Simulation summary

ordered Sn$_{0.6}$Si$_{0.4}$ in Cm
functional: HSE
electronic DOS in a window of about ±0.4 eV centered on the Fermi energy: 0.074 states/eV per atom

Mo$_3$S$_4$Te$_4$V in Imm2
functional: r²SCAN+SOC
electronic DOS in a window of about ±0.4 eV centered on the Fermi energy: 0.380 states/eV per atom

ordered Hf$_{0.5}$Zr$_{0.5}$As$_{0.5}$P$_{0.5}$ in P6$_3$mc
functional: HISS
electronic DOS in a window of about ±0.4 eV centered on the Fermi energy: 0.203 states/eV per atom

TiPd3Zn2 in P4/mmm
functional: r²SCAN
electronic DOS in a window of about ±0.4 eV centered on the Fermi energy: 0.429 states/eV per atom
spin polarisation of the electronic states near the Fermi level: 18.63 %
highest spin magnetic moment among all atomic sites: 0.673 Bohr magnetons

Al$_9$NbTi$_2$ in C2/m, Ge$_{Al}$ defect (site 2 of 5), substitution level 1/27
functional: r²SCAN
electronic DOS in a window of about ±0.4 eV centered on the Fermi energy: 0.311 states/eV per atom

SnVW in I4/mmm
functional: HSE
remark: doubtful: the cell isn't fully relaxed
electronic DOS in a window of about ±0.4 eV centered on the Fermi energy: 0.572 states/eV per atom

V$_9$W in P2$_1$/m
functional: GGA-PBEsol
electronic DOS in a window of about ±0.4 eV centered on the Fermi energy: 1.470 states/eV per atom
G$_{Hill}$: 49.45 GPa
Young's modulus (Voigt–Reuss–Hill average): 137.5 GPa
Poisson's ratio from the Hill-averaged bulk and shear moduli: 0.390
v$_L$ (polycrystal): 5.830 km s⁻¹
v$_t$ (polycrystal): 2.475 km s⁻¹

BiCa$_2$InN in P4/mmm, neutral V$_{N}$ defect, periodic cell with 30 atoms
functional: HSE
electronic DOS in a window of about ±0.4 eV centered on the Fermi energy: 0.142 states/eV per atom

Al$_3$La$_2$SiZn$_4$ in C222, Au$_{Zn}$ defect (site 2 of 3), substitution level 1/12
functional: AM05
electronic DOS in a window of about ±0.4 eV centered on the Fermi energy: 0.305 states/eV per atom

Al$_5$RhY in P4/mmm, Cd$_{Al}$ defect (12-fold site), with 10% cadmium
functional: GGA-PBEsol
electronic DOS in a window of about ±0.4 eV centered on the Fermi energy: 0.288 states/eV per atom

ordered Zr$_{0.75}$Ti$_{0.25}$N in P$\bar{1}$, neutral V$_{Ti}$ defect, periodic cell with 32 atoms
functional: GGA-PBEsol
remark: doubtful: it relaxed to a cell whose proportions differ from the given one's by over 8%
electronic DOS in a window of about ±0.4 eV centered on the Fermi energy: 0.308 states/eV per atom

Au$_2$InZn$_2$ in P4/mbm
functional: r²SCAN+D3(BJ)
electronic DOS in a window of about ±0.4 eV centered on the Fermi energy: 0.290 states/eV per atom